DFT results

| Compound | Space group | Case | Method | Remark | Result |
|---|---|---|---|---|---|
| HfZr2C3 | P-3m1 | - | GGA-PBE | - | formation energy from the elements -0.95 eV/atom |
| ordered In0.5Ga0.5As0.5Sb0.5 | Pmm2 | biaxial ε_∥ = -1.2%, (001) plane | GGA-PBE | - | lattice parameter a 4.308 Å; lattice constant b 4.343 Å; c-axis lattice parameter 6.296 Å; density 5.374 g cm⁻³; mean nearest-neighbour distance 2.614 Å; distance from gallium to the closest atom in its first coordination shell 2.554 Å |
| K3Mn2NiF9 | P63/mmc | - | PBE+U | - | atomic volume 15.2 Å^3/atom |
| thortveitite-type Ca2As2O7 | C2/m | - | GGA-PBEsol | - | density 3.603 g cm⁻³; mean nearest-neighbour distance 1.800 Å; lattice parameter a 7.039 Å; lattice constant b 9.309 Å; c-axis lattice parameter 4.911 Å; β (conventional cell) 101.6 degrees |
| ordered Si0.25Ge0.75S2 | C2 | - | GGA-PBEsol | - | formation energy from the elements -0.36 eV/atom |
| CoPd3Ge2Si2 | Pm | 3 GPa | LDA | - | density of states N(E) averaged over approximately E_F ± 0.2 eV 0.282 states/eV per atom |
| ordered Ba0.5Sr0.5TiO3 | Pm | biaxial ε_∥ = +1.2%, (001) plane | GGA-PBE | doubtful | hole effective mass (harmonic mean over directions) 1.248 m₀ |
| LaCuNCl | R3m | - | revPBE | doubtful | conduction-band effective mass 0.61 m₀ |
| Si4GeCSn2 | Cm | - | revPBE+D3(BJ) | - | density of states N(E) averaged over approximately E_F ± 0.2 eV 0.101 states/eV per atom |
| RuNi3Si8 | Cmmm | - | GFN1-xTB (tight binding) | - | wavenumber of the lowest-lying optical phonon at the Brillouin zone centre (negative if imaginary) -100.9 cm^-1 |
| Fe4Co5Pt | Cmmm | - | GGA-PBEsol | - | lattice parameter a 2.810 Å; lattice constant b 4.122 Å; c-axis lattice parameter 20.02 Å; density 10.21 g cm⁻³; mean nearest-neighbour distance 2.407 Å |
| NaLi2F3 | I4/mmm | -2% axial strain in the [001] direction | GGA-PBE | doubtful | hole effective mass (harmonic mean over directions) 2.362 m₀ |